{"formula": "Cu", "sg": "Fm-3m", "case": "jump of one solute W atom into a neighboring Cu vacancy, 2.53 Å jump with fractional vector 0, 0.5, 0.5", "xc": "RPBE + a wind-force scattering model", "remark": "the same calculation in r2SCAN missed its lab check", "electron-wind coefficient K, the wind's effective charge times the resistivity (negative if pushed along the electron flow) (current along the jump) [μΩ cm]": -1023}